DFT results

* α-cristobalite SiO$_{2}$(101) surface with 4.9 single silanol groups per nm², band of the O-H stretch of OH bonded to Si (2 modes per cell) at the reacting site before the step O-H* + RuCp2 → O-Ru(C5H5)* + CpH, computational cell 1.6 nm² in area: r²SCAN+rVV10 (remark: not checked against measurements) infrared intensity (per cell, field normal to the surface) 8.9 km/mol